Computed values

BaZn2(AsO4)2 in P21/c, monoclinic was studied in r2SCAN, where its mass per unit volume equals 4.36 g/cm³, its energy above the lowest-energy combination of other phases equals -26 meV atom⁻¹ and its cohesive energy equals 4.46 eV per atom. Within r2SCAN, Bi2Ga4O9 in P21212 is found to have a mass per unit volume of 7.15 g/cm³, an energy above the lowest-energy combination of other phases of -21 meV atom⁻¹ and a cohesive energy of 4.61 eV per atom. Within r2SCAN+rVV10, TaFe2B2 in I4/mmm, tetragonal is found to have a mass per unit volume of 10.59 g/cm³, an energy above the lowest-energy combination of other phases of 54 meV atom⁻¹, a cohesive energy of 6.62 eV per atom and a total density of states (TDOS) at E_F of 0.40 per eV per atom. Within r2SCAN+rVV10, Ba2S3 in I41md, tetragonal is found to have a mass per unit volume of 4.33 g/cm³, an energy above the lowest-energy combination of other phases of 39 meV atom⁻¹ and a cohesive energy of 4.69 eV per atom. As measured, it has a density of 4.13 g/cm³ (single crystal, X-ray density, X-ray diffraction). Within r2SCAN, Ag2MgSiSe3S in Cm is found to have a mass per unit volume of 4.60 g/cm³, an energy above the lowest-energy combination of other phases of 54 meV atom⁻¹ and a cohesive energy of 3.47 eV per atom. In2AsSe in P4/mmm was studied in r2SCAN, where its mass per unit volume equals 6.71 g/cm³, its energy above the lowest-energy combination of other phases equals 122 meV atom⁻¹, its cohesive energy equals 2.96 eV per atom and its total density of states (TDOS) at E_F equals 0.22 per eV per atom. Within r2SCAN, Ti4NbTe8 in C2/m is found to have a mass per unit volume of 6.25 g/cm³, an energy above the lowest-energy combination of other phases of 26 meV atom⁻¹, a cohesive energy of 4.11 eV per atom and a total density of states (TDOS) at E_F of 0.34 per eV per atom. Within r2SCAN, Sr4CuZnW2O12 in P4/m, tetragonal is found to have a mass per unit volume of 6.95 g/cm³, an energy above the lowest-energy combination of other phases of 20 meV atom⁻¹ and a cohesive energy of 5.73 eV per atom.